Calculated properties

[HSE06] zinc-blende indium arsenide [F-43m, #216], Cd-for-In substitution: acceptor ionization energy (0/−) = 0.02 eV, (0/−) thermodynamic transition level below the conduction band edge = 0.40 eV [experiment: InAs (F-43m): defect level above the valence band = 11 meV (for Cd, acceptor), defect level above the valence band = 20 meV (for Cd, acceptor)]
[HSE06] monoclinic zirconia, C-for-O substitution, 4e Wyckoff site, (x, y, z) = (0.05, 0.76, 0.02): (4+/3+) thermodynamic transition level above the valence band edge = 2.49 eV, (4+/3+) thermodynamic transition level below the conduction band edge = 2.72 eV, (+/0) thermodynamic transition level above the valence band edge = 2.85 eV, donor ionization energy (+/0) = 2.35 eV, (0/2−) thermodynamic transition level above the valence band edge = 2.92 eV, (0/2−) thermodynamic transition level below the conduction band edge = 2.29 eV
[r²SCAN] monoclinic ordered Hf0.5Zr0.5O2 [Pc, #7], Ga-for-Hf substitution complexed with a Ti-for-Hf substitution, ordered arrangement of the alloy atoms (remark: the host may rearrange around Ga_Hf–Ti_Hf(+1); the host may rearrange around Ga_Hf–Ti_Hf(+2)): (2+/+) thermodynamic transition level above the valence band edge = -0.25 eV
[HSE06] monoclinic Ag2HgGeTe2Se2 [C2, #5], vacancy on the Te sublattice (remark: further charges may be stable): (2+/0) thermodynamic transition level above the valence band edge = 0.24 eV, (2+/0) thermodynamic transition level below the conduction band edge = 0.34 eV
[HSE06] hexagonal-diamond germanium [P6_3/mmc, #194], Li interstitial defect: (+/0) thermodynamic transition level above the valence band edge = 0.39 eV, donor ionization energy (+/0) = 0.00 eV [experiment: Ge (Fd-3m): defect level below the conduction band = 0.0093 eV (for Li, donor, interstitial, dilute limit)]
[HSE06] wurtzite gallium nitride [P6_3mc, #186], B-for-Ga substitution complexed with a Mg-for-Ga substitution: acceptor ionization energy (0/−) = 0.59 eV, (0/−) thermodynamic transition level below the conduction band edge = 2.61 eV
[DD-RSH-CAM] cubic scandium oxide, Si-for-O substitution (remark: further charges may be stable): (−/2−) thermodynamic transition level above the valence band edge = 5.92 eV, (−/2−) thermodynamic transition level below the conduction band edge = 1.37 eV
[HSE06] ZnRh2Se4 [Fd-3m], N on Se's site: (+/−) thermodynamic transition level above the valence band edge = 0.40 eV, (+/−) thermodynamic transition level below the conduction band edge = 0.93 eV